First-principles data

compound  space group  system  functional  result
SmBr3 (samarium tribromide)  Cmcm, #63  at T = 600 K  r2SCAN+rVV10  lattice thermal conductivity κ_L in the a direction 1.6 W m⁻¹ K⁻¹; lattice contribution to the b-axis thermal conductivity 0.34 W m⁻¹ K⁻¹; lattice part of the thermal conductivity along c 1.1 W m⁻¹ K⁻¹
MnFe(PO4)2  P21/m, #11  -  HSE06 hybrid DFT  ε_∞ 3.59; refractive index (RI) 1.90; Δn 0.124; optical reflectivity at photon energies below E_g 0.096; electronic polarisability 15.1 Å³ per formula unit